Computed values

We ran LDA on Hf3Zr2O10 (space group I4/mmm) and found that its computed smallest direct gap is 3.425 eV. When rhombohedral ordered Cd₀.₅Zn₀.₅Te (space group R3m, No. 160) is calculated with GGA-PBE, the computed smallest direct gap is 0.623 eV.